Computed values

RbOH (Cmc21), (010) surface, ending in H over O, from the bulk band edges | DFT-HSE06 | ionization energy: 4.67 eV
La2ScCrS6 (No. 14), (10-1) face, outermost layer S, subsurface S and S, from the bulk band edges | DFT-HSE06 | ionization energy: 6.13 eV
Ag2In2TeSe3 (C2), (001) surface, ending in Ag over Te, from the bulk band edges | DFT-HSE06 | ionization energy: 5.63 eV
yttrium oxyfluoride (YOF) (No. 14), (100) face, outermost layer F, subsurface Y, from the bulk band edges | DFT-HSE06 | ionization energy: 7.99 eV
C8H14N2O9Sr (No. 15), (20-1) face, outermost layer 2 H (out of H2O), subsurface HO2, from the bulk band edges | DFT-HSE06 | ionization energy: 7.23 eV
Ba2InGaO5 (No. 74), (011) face, outermost layer a half layer of In, subsurface O, from the bulk band edges | DFT-HSE06 | ionization energy: 4.37 eV
BiCuPdS3 (P212121), (010) surface, ending in BiCuPdS3 over BiCuPdS3, pattern: 1 of 2 that end so, from the bulk band edges | DFT-r2SCAN | ionization energy: 5.36 eV
SrCu(SeO3)2 (C2/c), (100) surface, ending in O over Se, from the bulk band edges | DFT-r2SCAN | ionization energy: 6.21 eV
SrNi2F6 (P-31m), (10-10) surface, ending in SrF2 over Ni, from the bulk band edges | r2SCAN+U | ionization energy: 6.28 eV
La3ScO6 (R-3), (11-20) surface, ending in half a plane of La over O, from the bulk band edges | DFT-HSE06 | ionization energy: 3.94 eV
Ba3CaRu2O9 (No. 164), (01-12) face, outermost layer a half layer of O, subsurface BaRu, from the bulk band edges | DFT-r2SCAN | ionization energy: 4.51 eV
Ca2CrHfO6 (No. 14), (001) face, outermost layer O, subsurface 2 Ca, from the bulk band edges | DFT-HSE06 | ionization energy: 5.01 eV